First-principles data

[HSE06 hybrid DFT] AlGa2InO6 (#1): highest phonon frequency at q = 0 for the cell used in the calculation = 769.2 cm⁻¹, E_mix (ref. In3AlO6 and Ga3AlO6, both R-3) = 25.54 meV/atom
[DFT (PBEsol)] Sn2GeSi2 (#166), +1.6% biaxial strain in the (0001) plane, other dimensions held: DOS within ~0.2 eV of EF = 0.128 states/eV per atom, strain energy Es = 5.520 meV/atom, average in-plane normal stress (+ tensile, − compressive) = 2.044 GPa